Computed values

Al2GaN3 (#8), ordered Cm structure with 39% unlike-atom pairs / PET-OMat-S (machine-learned potential) / total energy minus that of the Cm configuration in which 44% of pairs are unlike -0.378 meV per atom
Sn2Fe3Cr3 (#187), +2% [0001] uniaxial strain / PBE / average volume per atom 14.4 Å³/atom
SnPbCsBr5 (#69) / MACE-MPA-0 (machine-learned potential) / E_f -1.28 eV atom⁻¹
BiSbTe3, nanosheet / PBE+D3 / electron affinity χ 4.43 eV
Cu7NaO4 (#12) / PBE+D3(BJ) / conduction-band effective mass 1.70 m_0
Sn4VS9Se (#156) / r2SCAN / N(E) within ~0.4 eV of EF 0.161 states/eV per atom / spin polarization P close to the Fermi level 79.92 % / largest on-site spin moment 1.422 Bohr magnetons
ScCuRbN2 (#115) / PBEsol / N(E) within ~0.2 eV of EF 0.697 states/eV per atom / largest on-site spin moment 0.000 Bohr magnetons
Al2CoRu (#123) / PBEsol / E_f -0.62 eV atom⁻¹
ordered GaTe0.5Se0.5 (#160), ε_biax = -2% in the (0001) plane / PBE+D3(BJ) / wavenumber of the lowest-lying optical phonon at the Brillouin zone centre (negative if imaginary) 50.61 cm⁻¹
rhombohedral MoB2 / r2SCAN (remark: doubtful: it includes the strain energy of another functional's geometry) / E_f -0.45 eV atom⁻¹; vs experiment: MoB2 (hexagonal, P6/mmm): formation enthalpy -96.2 kJ/mol (298 K)
ScAlNb2O8 (C222) / HSE06 / calculated electronic band gap 3.13 eV
ordered Hf0.5Zr0.5Ge (#59) / PBE / N(E) within ~0.4 eV of EF 0.435 states/eV per atom
HgCd5S3Se3 (#156) / MACE-MPA-0 (machine-learned potential) / average volume per atom 28.4 Å³/atom
Zn3SiO5 (#160) / PBE+D3(BJ) / calculated smallest direct gap 1.340 eV
V3ZrC4 (#166) / PBE / N(E) within ~0.2 eV of EF 0.504 states/eV per atom
ordered Ga0.5Al0.5P (#160) / RPBE+D3 / average volume per atom 20.6 Å³/atom
Mn3O2F4 (#31) / r2SCAN / largest on-site spin moment 4.284 Bohr magnetons
Hg2AsCl (#160) / PBEsol (remark: doubtful) / average Fermi velocity 3.343 10⁵ m/s
Sc2AlBN4 (Cm) / PET-MAD-S 1.6 (machine-learned potential) / E_f -1.37 eV atom⁻¹
FeAl3Co4 (#123), ε_biax = +1% in the (100) plane / rev-vdW-DF2 / net magnetic moment μ 0.66 μB/atom
InAg2 (#8), biaxially strained by +2.4% in the (001) plane, cell otherwise fixed / r2SCAN / ⟨dNN⟩ 2.954 angstrom / min. In–1NN distance 2.940 angstrom / maximum distance from In to its first-shell neighbors 3.228 angstrom
Ga5CuS8 (#111) / PBEsol / conduction-band effective mass 0.19 m_0
InMn8Tm3 (#194) / PBE / average volume per atom 16.7 Å³/atom
CuAu-ordered GaAs0.5Sb0.5 (#115), ε_biax = +1.2% in the (001) plane / PBEsol / average volume per atom 26.1 Å³/atom